First-principles data

| Formula | Space group | System | expt. | Method | Remark | Ionization potential (IP) [eV] |
|---|---|---|---|---|---|---|
| TlNiGaF6 | P312 | (11-20) surface, 7.8 Å film | - | HSE06 | - | 8.36 |
| Al2BP3 | - | (100)-oriented slab, about 7 Å thick (on the ordered crystal's own axes), with Sb for the outermost P | - | PBEsol | - | 4.91 |
| beta-OsP4 (001) | P-1, #2 | 18.7 Å film | - | TASK | - | 5.15 |
| PdSeICl | P-1 | sheet, 1 layer | - | SCAN+rVV10 | - | 6.07 |
| MgPbSe2 | C2/m | (100) surface, 16.2 Å film | - | rVV10 | - | 4.53 |
| Rb4OBr2 | I4/mmm | (100) surface, 8.1 Å film | - | WC | - | 2.30 |
| BaZnTiSe4 (100) | P4/nbm, #125 | 16.3 Å film | - | BEEF-vdW | - | 6.07 |
| Ca2MgO3 (001) | Immm, #71 | 19.5 Å film | - | HSE06 | - | 4.10 |
| HgS | Pmmn | (100) surface, 8.4 Å film | HgS (phase not stated): ionisation energy = 5.9 eV (photoelectric threshold) | EV93 | - | 5.46 |
| α-Zr2N2S (11-20) | - | 5.4 Å film | - | HLE17 | - | 5.18 |
| NaAcTe2 | - | (11-20)-oriented slab, about 9 Å thick ({110} on the underlying cubic axes), with La for the outermost Ac | - | r2SCAN | - | 4.87 |
| Na3BiO4 | P2/c | (110) surface, 8.5 Å film | - | r2SCAN+D3(BJ) | doubtful: the cell's symmetry or starting geometry may have kept it from a lower structure | 4.36 |
| ScInGa2N4 (010) | C2/m, #12 | 6.3 Å film | - | r2SCAN | - | 4.47 |
| Bi2S2Se | Immm | (010) surface, 5.5 Å film | - | HSE06 | - | 5.76 |
| SrSnF6 (001) | Fm-3m, #225 | 17.5 Å film | - | SCAN+rVV10 | - | 9.53 |
| GeSi2 (001) | I41/amd, #141 | 12.4 Å film, hydrogen-capped | - | r2SCAN | - | 4.97 |
| CdHgTe2 | - | Zn substituting for Hg in a sheet, 1 in 8 | - | HSEsol | - | 6.03 |
| MgCdZnSe3 | P3m1 | (11-20) surface, 10.4 Å film | - | PBEsol | - | 5.78 |
| ordered Cd0.5Zn0.5O (010) | Cmc21, #36 | 12.6 Å film | - | HSE06 | - | 6.07 |
| Hf2TiSe4Te2 | C2/m, #12 | ultrathin sheet, 2 layers | - | HISS | - | 5.27 |
| Ca2CoTeO6 | P21/c | (010) surface, 5.6 Å film | - | r2SCAN+rVV10 | - | 5.59 |
| cubic CaZrF6 (001) | Fm-3m, #225 | 4.3 Å film | - | PBEsol | - | 8.85 |
| BaZnO2 (010) | Pna21, #33 | 11.0 Å film | - | PBEsol+D3(BJ) | - | 3.19 |
| α-Na2UO4 (100) | - | 11.4 Å film | - | PBEsol+U+D3(BJ) | - | 5.90 |